{"compound": "Pb2SbNbO6", "space_group": "Amm2", "method": "PBEsol", "maximum first-shell bond length around antimony [Å]": 2.098}